{"formula": "amorphous SiO_x network with stoichiometry x = 1.75 (represented by Si40O70)", "case": "reaction Si-O + H2 → Si-H + H-O of one molecule with one Si-O bond, at one 1.61 Å bond picked as typical, with the attacked Si bonded to 4 O, and the leaving O to 2 Si at an angle of 123° to the bond, before the molecule comes", "xc": "r²SCAN+rVV10", "remark": "the glass is a bond-switching model", "net Bader charge of the silicon atom under attack [e]": 3.27, "Bader effective charge of the departing O atom [e]": -1.62}
{"formula": "amorphous hydrogenated silicon carbide (a-SiC:H) containing 42 at.% hydrogen (Si40C44H60 model)", "case": "reaction Si-C + HCl → Si-Cl + H-C of one molecule with one Si-C bond, at one 1.92 Å bond picked as typical, with the attacked Si bonded to 4 C, and the leaving C to 2 H and 2 Si at angles of 103°, 109° and 120° to the bond, with the molecule beside it, before it reacts", "xc": "r²SCAN+rVV10", "remark": "the glass is a bond-switching model", "net Bader charge of the silicon atom under attack [e]": 2.64, "Bader effective charge of the departing C atom [e]": -1.40, "net atomic charge of the molecule's Cl from Bader analysis [e]": -0.36, "Bader effective charge of the H atom that undergoes transfer [e]": 0.28}
{"formula": "Si36F8O68 model of FSG (SiOF) containing 7 atom % F", "case": "reaction Si-O + HBr → Si-Br + H-O of one molecule with one Si-O bond, at one 1.59 Å bond picked as typical, with the attacked Si bonded to 1 F and 3 O, and the leaving O to 2 Si at an angle of 153° to the bond, at the transition state", "xc": "r²SCAN+rVV10", "remark": "the glass is a bond-switching model; the attacked bond doesn't fully break", "net Bader charge of the silicon atom under attack [e]": 3.17, "Bader effective charge of the departing O atom [e]": -1.53, "net atomic charge of the molecule's Br from Bader analysis [e]": -0.66, "Bader effective charge of the H atom that undergoes transfer [e]": 0.68}
{"formula": "organosilicate glass (SiCOH) with one methyl group to three Si (modelled as Si30C10O55H30)", "case": "reaction Si-CH3 + CH3OH → Si-OCH3 + CH4 of one molecule with one Si-CH3 bond, at one 1.84 Å bond picked as typical, with the attacked Si bonded to 3 O and 1 C, and the leaving C to 3 H and 1 Si at angles of 109°, 111° and 112° to the bond, before the molecule comes", "xc": "r²SCAN+rVV10", "remark": "the glass is a bond-switching model", "net Bader charge of the silicon atom under attack [e]": 3.16, "Bader effective charge of the departing C atom [e]": -0.74}
{"formula": "Si52N56H16 supercell representing Si-rich amorphous SiN:H with 13 at% H", "case": "reaction Si-Si + H2 → Si-H + H-Si of one molecule with one Si-Si bond, at one 2.37 Å bond picked as typical, with the attacked Si bonded to 2 N and 2 Si, and the leaving Si to 1 H, 2 N and 1 Si at angles of 100°, 114° and 119° to the bond, at the transition state", "xc": "r²SCAN+rVV10", "remark": "the glass is a bond-switching model; other bonds change too; the highest of 2 saddles; a higher saddle may lie on the way", "net Bader charge of the silicon atom under attack [e]": 1.73, "Bader effective charge of the departing Si atom [e]": 2.81, "Bader charge of the molecule-derived attacking H [e]": -0.78, "Bader effective charge of the H atom that undergoes transfer [e]": -0.51}
{"formula": "amorphous-phase Al2SiO5", "case": "reaction Si-O + H2 → Si-H + H-O of one molecule with one Si-O bond, at one 1.61 Å bond picked for a low product, with the attacked Si bonded to 4 O, and the leaving O to 1 Si and 1 Al at an angle of 113° to the bond, in the product", "xc": "r²SCAN+rVV10", "remark": "a learned potential made the glass; other bonds change too", "net Bader charge of the silicon atom under attack [e]": 3.09, "Bader effective charge of the departing O atom [e]": -1.44, "Bader charge of the molecule-derived attacking H [e]": -0.64, "Bader effective charge of the H atom that undergoes transfer [e]": 0.62}
{"formula": "amorphous HfSiO4", "case": "reaction Si-O + CH3OH → Si-OCH3 + H-O of one molecule with one Si-O bond, at one 1.62 Å bond picked as typical, with the attacked Si bonded to 4 O, and the leaving O to 2 Si at an angle of 133° to the bond, before the molecule comes", "xc": "r²SCAN+rVV10", "remark": "a learned potential made the glass", "net Bader charge of the silicon atom under attack [e]": 3.25, "Bader effective charge of the departing O atom [e]": -1.62}
{"formula": "Si22C22O33H66 supercell representing low-k OSG (SiCOH) with one terminal methyl per Si", "case": "reaction Si-CH3 + CH3OH → Si-OCH3 + CH4 of one molecule with one Si-CH3 bond, at one 1.84 Å bond picked for a low transition state, with the attacked Si bonded to 3 O and 1 C, and the leaving C to 3 H and 1 Si at angles of 111°, 111° and 112° to the bond, at the transition state", "xc": "r²SCAN+rVV10", "remark": "the glass is a bond-switching model", "net Bader charge of the silicon atom under attack [e]": 3.19, "Bader effective charge of the departing C atom [e]": -0.66, "net atomic charge of the molecule's O from Bader analysis [e]": -1.30, "Bader effective charge of the H atom that undergoes transfer [e]": 0.41}
{"formula": "amorphous-phase Hf2Si2O5N2", "case": "reaction Si-N + HBr → Si-Br + H-N of one molecule with one Si-N bond, at one 1.78 Å bond picked for a low product and as typical, with the attacked Si bonded to 3 O and 1 N, and the leaving N to 3 Si at angles of 116° and 120° to the bond, in the product", "xc": "r²SCAN+rVV10", "remark": "a learned potential made the glass; the molecule falls apart with next to no barrier", "net Bader charge of the silicon atom under attack [e]": 3.14, "Bader effective charge of the departing N atom [e]": -2.02, "net atomic charge of the molecule's Br from Bader analysis [e]": -0.70, "Bader effective charge of the H atom that undergoes transfer [e]": 0.49}
{"formula": "organosilicate glass (SiCOH) with 25% of its bridges as Si-CH2-Si (Si32C16O48H32 model)", "case": "reaction Si-O + CH3OH → Si-OCH3 + H-O of one molecule with one Si-O bond, at one 1.62 Å bond picked as typical, with the attacked Si bonded to 3 O and 1 C, and the leaving O to 2 Si at an angle of 133° to the bond, at the transition state", "xc": "r²SCAN+rVV10", "remark": "the glass is a bond-switching model; the highest of 2 saddles", "net Bader charge of the silicon atom under attack [e]": 3.14, "Bader effective charge of the departing O atom [e]": -1.52, "net atomic charge of the molecule's O from Bader analysis [e]": -1.36, "Bader effective charge of the H atom that undergoes transfer [e]": 0.66}
{"formula": "a-Si:H with 10 at.% H (H12Si108 model)", "case": "reaction Si-Si + CH3OH → Si-OCH3 + H-Si of one molecule with one Si-Si bond, at one 2.29 Å bond picked as typical, with the attacked Si bonded to 2 H and 2 Si, and the leaving Si to 4 Si at angles of 101°, 103° and 132° to the bond, with the molecule beside it, before it reacts", "xc": "r²SCAN+rVV10", "remark": "a learned potential made the glass", "net Bader charge of the silicon atom under attack [e]": 1.25, "Bader effective charge of the departing Si atom [e]": -0.06, "net atomic charge of the molecule's O from Bader analysis [e]": -1.22, "Bader effective charge of the H atom that undergoes transfer [e]": 0.61}
{"formula": "low-density amorphous form of SiO2", "case": "reaction Si-O + NH3 → Si-NH2 + H-O of one molecule with one Si-O bond, at one 1.61 Å bond picked as typical, with the attacked Si bonded to 4 O, and the leaving O to 2 Si at an angle of 146° to the bond, with the molecule beside it, before it reacts", "xc": "r²SCAN+rVV10", "remark": "the glass is a bond-switching model; the starting state may be no true minimum", "net Bader charge of the silicon atom under attack [e]": 3.26, "Bader effective charge of the departing O atom [e]": -1.64, "net atomic charge of the molecule's N from Bader analysis [e]": -1.19, "Bader effective charge of the H atom that undergoes transfer [e]": 0.40}
{"formula": "amorphous SiOₓ with x = 1.5 (modelled as Si44O66)", "case": "reaction Si-O + HCl → Si-Cl + H-O of one molecule with one Si-O bond, at one 1.66 Å bond picked for a low transition state, with the attacked Si bonded to 3 O and 1 Si, and the leaving O to 2 Si at an angle of 121° to the bond, before the molecule comes", "xc": "r²SCAN+rVV10", "remark": "the glass is a bond-switching model", "net Bader charge of the silicon atom under attack [e]": 2.34, "Bader effective charge of the departing O atom [e]": -1.63}
{"formula": "amorphous SiOCN with 11 at.% H (Si40O40N18C10H14 model)", "case": "reaction Si-C + HCl → Si-Cl + H-C of one molecule with one Si-C bond, at one 1.88 Å bond picked as typical, with the attacked Si bonded to 2 O, 1 N and 1 C, and the leaving C to 4 Si at angles of 105°, 111° and 122° to the bond, in the product", "xc": "r²SCAN+rVV10", "remark": "the glass is a bond-switching model", "net Bader charge of the silicon atom under attack [e]": 3.11, "Bader effective charge of the departing C atom [e]": -2.13, "net atomic charge of the molecule's Cl from Bader analysis [e]": -0.74, "Bader effective charge of the H atom that undergoes transfer [e]": 0.07}